Simulation summary

1. TiN(001)/a-ZrO₂/TiN(001) stack, interface no. 1: HSE06 hybrid DFT (remark: one small model of the interface; this method failed its lab check) oxide conduction band minimum relative to the Fermi level 0.99 eV
2. stack of monoclinic HfO2(010) between W(110) electrodes with 5.6 more O per nm², interface no. 1: GGA-PBEsol (remark: one small model of the interface; the same calculation in HSE06 failed its lab check) oxide conduction band minimum relative to the Fermi level 0.84 eV